Calculated properties

## Al$_4$PtRh$_3$ (space group P4/mmm)
r2SCAN meta-GGA results
net spin moment: 0.00 μB per atom

## TiMoSi2 (space group Pnma)
r2SCAN meta-GGA results
cell volume per atom: 14.3 A^3/atom

## TaGa$_2$O$_3$ (space group Pc)
r2SCAN meta-GGA results
net spin moment: 0.00 μB per atom

## TaAg$_2$SbO$_6$ (space group Imm2)
r2SCAN meta-GGA results
calculated bandgap energy: 1.18 eV